DFT results

formula & space group & functional & result \\
\hline
Ba4Mn3O10 & Cmce & r²SCAN+U & average volume per atom 14 Å³/atom \\
SrAgAs & P6_3/mmc & a fit to the RPA's screening (on r²SCAN's bands) & inverse screening length 1.23 Å⁻¹ \\
Mg2TiO3(TeO3) & P-3 & r²SCAN+rVV10 & rigidity modulus 39 GPa; tensile modulus 96 GPa \\
TlTaO4 & I4_1/a & HSE06 & heat of formation -1.9 eV/atom \\